DFT results

an O vacancy with added S near the interface of amorphous ZrO2 on amorphous Al2O3, 0.1 Å into the amorphous Al2O3 from interface 1 by HISS (remark: one site in one model; a metastable level in HSE06; the same calculation in HSE06 missed its lab check) → Fermi level above the amorphous ZrO$_{2}$ VBM at which charge states +2 and +1 have equal formation energy 3.01 eV, Fermi level above the amorphous ZrO$_{2}$ VBM at which charge states +1 and 0 have equal formation energy 2.38 eV
interstitial O atom in the vicinity of the a-ZrO$_{2}$/a-SiO$_{2}$ interface, 0.8 Å into the amorphous ZrO2 from interface 1, bonded to 2 O at charge +2, bonded to 3 Zr at charge -2 by TASK (remark: one site in one model; a metastable level in HSE06; not converged with the cell's size; its depth differs with its charge; the same calculation in HSE06 missed its lab check) → Fermi level above the amorphous ZrO$_{2}$ VBM at which charge states +2 and +1 have equal formation energy 0.27 eV